Calculated properties

r2SCAN+rVV10 run on hydroxylated (101) surface of α-cristobalite SiO₂, 4.9 OH nm⁻², all single silanols, reaction O-H* + SiMe3Cl + MeNH2 → O-SiMe3* + MeNH2·HCl (first ligand exchange), 1.63 nm² cell finished: transition-state interatomic distance of the Si–O bond made in the reaction = 2.19 Å, TS bond length of the O–H bond that is cleaved = 1.53 Å, TS bond length of the Si–Cl bond that is cleaved = 2.26 Å, lower-bound estimate of the transition structure's imaginary frequency = 117 cm^-1